Computed values

- CdC4N2H4Cl2 [C2/m], (100) surface, 11.5 Å film: HISS ionization potential 7.79 eV
- hexagonal beta-CuCNS, Cr-on-Cu substitution, 1/8 substitution: DFT-PBEsol net spin moment of the cell 5.002 μB, largest spin moment on one atom 3.778 μB
- Nb₄InC₂Bi [No. 187], (11-20)-oriented surface, 8.1 Å thin film: hybrid DFT (HSE06) theoretical band gap 0.00 eV
- Sn₃F₈ [No. 14], As-on-Sn substitution (6-fold site), 1/12 substitution: DFT (r2SCAN) theoretical widest gap near the Fermi level 1.393 eV, theoretical gap between filled and empty levels 0.830 eV
- kesterite-type ZnCu₂GeTe₄, S-on-Te substitution, 1/16 substitution: DFT (r2SCAN) substitution energy -0.37 eV
- Al₄CoY₂Ge₂ [No. 139], (101)-oriented surface, 8.0 Å thin film: vdW-DF-C09 work function 3.70 eV
- Ti₂Zr₂GeSi [No. 99], In-on-Si substitution, 1/4 substitution: hybrid DFT (HSE06) substitution energy 2.34 eV
- In₂MgSeSTe₂ [No. 1]: DFT (LDA) volume 29.2 Å³ per atom
- Au₂YMg₂ [No. 139], Cu-on-Au substitution, 1/10 substitution: SevenNet-l3i5 (machine-learned potential) substitution energy 1.25 eV
- Zr₄GeC₂As, (11-20)-oriented film, ca. 8 Å thick: optB88-vdW work function 3.78 eV
- FeRhCaAs₂ [No. 22]: PBEsol+DMFT largest lasting moment of a d shell in the paramagnet 0.742 μB, largest instantaneous moment of a d shell 1.892 μB, mass enhancement of the quasiparticles 1.601
- Pb₃MgSe₂Te₂ [No. 160], neutral Pb on the Te site (next to 6 Pb), periodic cell with 32 atoms: hybrid DFT (HSE06) (remark: doubtful: the moment doesn't fit the electron count, so bands are partly filled on this k-mesh) theoretical widest gap near the Fermi level 0.228 eV, theoretical gap between filled and empty levels 0.000 eV, net spin moment of the cell 1.752 μB, largest spin moment on one atom 0.527 μB